Simulation summary

Crystal & Symmetry & Case & Functional & Remark & Energy difference E − E(FM start) [meV per Fe atom] \\
\hline
tetragonal Ta$_{2}$WFe intermetallic & P4/mmm & (100)-layered antiferromagnetic order & r²SCAN & doubtful: it includes the strain energy of another functional's geometry & 103.7 \\
tetragonal iron indium silicide Fe$_{2}$InSi & P4/mmm & (110)-layered antiferromagnetic order & vdW-DF-cx & doubtful: it includes the strain energy of another functional's geometry & 19.87 \\
tetragonal Fe$_{2}$AgGa$_{3}$ intermetallic & P4/mmm & spin polarisation off & RPA@PBEsol & doubtful: it includes the strain energy of another functional's geometry & 12.20 \\
orthorhombic palladium iron boride PdFe$_{5}$B$_{2}$ & Immm & spin polarisation off & HSE & doubtful: it includes the strain energy of another functional's geometry & 1525 \\